Q: What does r²SCAN+rVV10 give for a shorted capacitor of polar (Pca21) Hf0.5Zr0.5O2 (111) between Ru(0001) electrodes (6 cation planes thick, ordered alloy, hcp Ru strained to fit the film, abrupt single-domain model, polarization counted from cubic fluorite, with Mo in place of the metal of the electrode's first plane at its top interface, polarized toward the top interface) (remark: not checked against measurements)?
A: The out-of-plane polarization at the film center normalized to the bulk value is 84 %.

Q: What does r²SCAN+rVV10 give for a shorted metal-ferroelectric-metal structure of Pca2_1 Hf0.5Zr0.5O2(001) with W(110) as top and bottom electrodes (8 cation planes thick, ordered alloy, bcc W strained to fit the film, abrupt single-domain model, polarization counted from cubic fluorite, with Ti in place of the metal of the electrode's first plane at its top interface, polarized away from the top interface) (remark: not checked against measurements)?
A: The out-of-plane polarization at the film center normalized to the bulk value is 114 %.

Task: estimate the r²SCAN+rVV10 result for a shorted capacitor of wurtzite Al0.86Sc0.14N (0001) between Al(111) electrodes (8 cation planes thick, ordered alloy with zigzag chains of the rarer cation, fcc Al strained to fit the film, abrupt single-domain model) (remark: not checked against measurements; an electrode reconstructed).
Answer: out-of-plane polarization at the film center normalized to the bulk value 101 %

Task: estimate the r²SCAN+rVV10 result for a wurtzite Zn0.67Mg0.33O(0001) film sandwiched between Si-terminated NiSi2(111) electrodes under short-circuit conditions (8 cation planes thick, ordered alloy with zigzag chains of the rarer cation, fluorite-type NiSi2 strained to fit the film, abrupt single-domain model) (remark: not checked against measurements; carriers spilled into the film in r2SCAN+rVV10, so barriers and fields reflect a pinned band edge, not the interface).
Answer: out-of-plane polarization at the film center normalized to the bulk value 100 %